DFT results

We ran PBE on GaRhLi₂ (F4̄3m, no. 216) (lattice fixed to that of Li₂AuGa) and found that its nearest-neighbor distance averaged over all atoms is 2.708 Å and its average of the 8 shortest interatomic distances from the Rh site is 2.708 Å.
We ran PBEsol on NbVBa₂O₆ (P4/mmm, no. 123) (+0.75% [001] uniaxial strain) and found that its magnetic moment is 0.2 Bohr magnetons per atom.
When MgSnSe₂ (P4mm, no. 99) (4 GPa) is calculated with PBEsol (remark: doubtful), the density of states within about 0.4 eV of the Fermi energy is 0.175 states/eV per atom.
When Ti₃Sr₂BaO₉ (Cmmm, no. 65) is calculated with r2SCAN, the ΔE_f is -3.5 eV atom⁻¹.
When Nb₂VTaO₁₀ (Cm, no. 8) (2.5 GPa) is calculated with PBEsol, the volume is 13 Å^3/atom.
When AlAgTi₂ (P4/mmm, no. 123) is calculated with PBE, the calculated density is 5.758 g/cc, the nearest-neighbor distance averaged over all atoms is 2.823 Å, the lattice parameter along the a axis is 2.862 Å, the lattice parameter c is 8.119 Å and the average of the 8 shortest interatomic distances from the Ag site is 2.893 Å.
We ran BLYP on SnCu₆Sb (Pmm2, no. 25) (+3% [001] uniaxial strain) (remark: doubtful: it relaxed to a cell whose proportions differ from the given one's by over 8%) and found that its density of states within about 0.2 eV of the Fermi energy is 0.313 states/eV per atom, its strain energy per atom is 1.068 meV/atom and its uniaxial stress (tension positive) is 0.730 GPa.
When rhombohedral Al₄C₃ ((0001) biaxial strain, ε = +3%) is calculated with HSE06, the computed minimum direct energy gap is 2.756 eV.
We ran PBE on CsO (Immm) (at 1 GPa) and found that its distance from Cs to its farthest first-shell neighbor is 3.127 Å and its volumetric strain is -4.330 %.
When WHfO₄ (I4̄m2, no. 119) is calculated with PET-OMat-S (machine-learned potential) (remark: doubtful: it relaxed to a cell whose proportions differ from the given one's by over 8%), the Hill-averaged shear modulus G_H is 33.23 GPa, the E_Hill is 93.79 GPa, the c11 is 346.4 GPa, the c12 is 129.3 GPa, the c13 is 124.1 GPa and the c33 is 199.3 GPa.
When Pd₂Pt₄Si₃ (Amm2, no. 38) is calculated with PET-MAD-S 1.6 (machine-learned potential), the lowest optical phonon frequency at Γ (imaginary shown as negative) is 38.58 cm-1.
When GaAl2B3N6 (Cm) (+1.5% uniaxial strain along [010]) is calculated with r2SCAN+D3(BJ), the computed energy gap is 2.2 eV.